Computed values

rev-vdW-DF2 run on Ni_Mo in MoSi2(10-11) (hexagonal, Si termination, site depth 4.6 Å) finished: Ni height above the topmost atoms of the clean surface = -4.75 angstrom, Ni off-centering distance = 0.23 angstrom, nearest Ni–Si separation = 2.45 angstrom, Bader charge on Ni = -0.18 e, maximum host-atom displacement = 0.14 angstrom